Crystal  Symmetry  Functional  Remark  Highest-frequency Γ mode without LO–TO splitting [1/cm]
PuSe  Pm-3m  SevenNet-l3i5 (machine-learned potential)  without LO-TO splitting  102
FeNi3S4  P-43m  PET-OMat-S (machine-learned potential)  without LO-TO splitting  376